| crystal | symmetry | system | experimental value | method | remark | result |
|---|---|---|---|---|---|---|
| tetragonal Al$_5$As$_4$Sb | I$\bar{4}$m2 | - | - | rSCAN | doubtful: it includes the strain energy of another functional's geometry | formation energy from the elements -0.55 eV/atom |
| B4N2PAs | P3m1 | - | - | r2SCAN-L | - | formation energy from the elements -0.12 eV/atom |
| ScC3O6H3 | R3m | - | - | MACE-MPA-0 (machine-learned potential) | - | VRH shear modulus G 36.20 GPa; isotropic Young's modulus in the Voigt–Reuss–Hill (VRH) scheme 91.13 GPa; c$_{11}$ 140.8 GPa; c$_{12}$ 70.83 GPa; c$_{13}$ 28.75 GPa; c$_{33}$ 75.27 GPa |
| ZnGaAlSeTe3 | P1 | on the lattice of ZnInAlSeTe3 | - | HSE12 | - | softest optical mode frequency at q = 0 (negative if unstable) 64.73 cm^-1 |
| BaPtZn2Ge | I4mm | - | - | HSE06 | - | formation energy from the elements -0.58 eV/atom |
| cubic Ag$_3$Pt | Pm$\bar{3}$m | +2% biaxial strain in the (111) plane | - | PBEsol | doubtful | average v$_F$ 8.870 10⁵ m/s |
| rhombohedral Al$_9$LaCa$_2$ | R$\bar{3}$m | - | - | PBEsol | - | c$_{33}$ 134.6 GPa; c$_{44}$ 39.08 GPa; ν$_{VRH}$ 0.245; v$_L$ (polycrystal) 6.215 km/s; polycrystalline shear wave velocity 3.613 km/s; Debye temperature from elastic constants 438.4 K |
| monoclinic Zr$_3$C$_2$ | C2/m | on the lattice of Ti3C2 | - | HISS+SOC | - | calculated E$_g$ 0.00 eV |
| rhombohedral CaLi$_2$Na$_2$P$_2$ | R$\bar{3}$m | - | - | r2SCAN | without LO-TO splitting | highest phonon wavenumber at q = 0 (without LO–TO splitting) 410 cm^-1 |
| monoclinic CdAg$_2$GeSe$_2$Te$_2$ | C2 | - | - | LDA | - | formation energy from the elements -0.16 eV/atom |
| rhombohedral MoW$_4$Ta$_2$ | R$\bar{3}$m | - | - | r2SCAN | - | average volume per atom 16.4 Å^3/atom |
| rock-salt lead(II) selenide | - | +3.6% shear strain between [001] and [110] | unstrained PbSe (NaCl type, Fm-3m): zone-centre TO phonon 44 cm⁻¹ (77 K) | optB88-vdW | without LO-TO splitting | highest phonon wavenumber at q = 0 (without LO–TO splitting) 51 cm^-1 |
| hexagonal RhSc$_3$Y$_3$Si$_2$ | P$\bar{6}$2m | - | - | PET-MAD-S 1.6 (machine-learned potential) | - | VRH shear modulus G 38.74 GPa; isotropic Young's modulus in the Voigt–Reuss–Hill (VRH) scheme 98.70 GPa; c$_{11}$ 116.8 GPa; c$_{12}$ 42.76 GPa; c$_{13}$ 56.76 GPa; c$_{33}$ 109.3 GPa |
| hexagonal TiTa$_2$N$_3$ | P$\bar{6}$2c | - | - | r2SCAN | - | formation energy from the elements -1.49 eV/atom |
| tetragonal ZrLu$_2$Mg$_2$ | I4/mmm | - | - | PBEsol | without LO-TO splitting | highest phonon wavenumber at q = 0 (without LO–TO splitting) 232 cm^-1 |
| orthorhombic GaInAs$_2$ | Pmn2$_1$ | - | Ga0.5In0.5As (alloy, F-43m): band gap 0.75 eV | HSE06 | - | calculated E$_g$^dir 0.654 eV |
| tetragonal Ga$_3$CuP$_2$S$_2$ | P$\bar{4}$m2 | - | - | HSE06 | - | calculated E$_g$^dir 1.847 eV |
| monoclinic Cd$_2$K$_2$SSe$_2$ | C2/m | - | - | PET-OMAD-S (machine-learned potential) | - | incompressibility 21 GPa |
| monoclinic MnIrTe$_4$ | P2/m | - | - | r2SCAN+SOC | - | density of states N(E) averaged over approximately E$_F$ ± 0.2 eV 0.383 states/eV per atom; maximum local spin moment 3.629 μ_B; largest single-atom μ$_{orb}$ (magnitude) 0.034 μ_B |
| rhombohedral Pd$_3$Ca$_2$Si | R$\bar{3}$m | - | - | SevenNet-0 (machine-learned potential) | without LO-TO splitting | highest phonon wavenumber at q = 0 (without LO–TO splitting) 245 cm^-1 |
| orthorhombic TaSi$_2$C$_3$ | Imm2 | - | - | PBEsol | - | incompressibility 210 GPa |
| orthorhombic NbRbS$_3$ | Amm2 | on the lattice of KNbS3 | - | HSE06 | - | calculated E$_g$ 0.42 eV |
| rhombohedral CdPb$_4$STe$_4$ | R3m | - | - | rev-vdW-DF2 | doubtful: the k-points may have missed a band edge, or a crossing of bands | calculated E$_g$ 0.52 eV |
| orthorhombic GeGa$_2$O$_4$ | Ama2 | +2% biaxial strain in the (010) plane | - | r2SCAN | without LO-TO splitting | highest phonon wavenumber at q = 0 (without LO–TO splitting) 877 cm^-1 |